transition state for the gas-phase silylation reaction GaF3 + SiHCl3 → Ga(SiCl3)F2 + HF, singlet pathway | ωB97X-D3(BJ) | r(Ga–F) for the bond being broken 1.95 Å | Mayer bond order of the scissile gallium–fluorine bond 0.53 | r(H–Si) for the bond being broken 1.88 Å | Mayer bond order of the scissile hydrogen–silicon bond 0.40 | length of the developing gallium–silicon bond 2.60 Å | Mayer bond order of the forming Ga-Si bond 0.43
activated complex of the bimolecular gas-phase abstraction in which GaF3 and GeH3 react to form GaF2 and GeH3F, doublet reaction channel | ωB97X-D3(BJ) | r(Ga–F) for the bond being broken 1.92 Å | Mayer bond order of the scissile gallium–fluorine bond 0.53 | length of the developing germanium–fluorine bond 2.04 Å | Mayer bond order of the forming Ge-F bond 0.41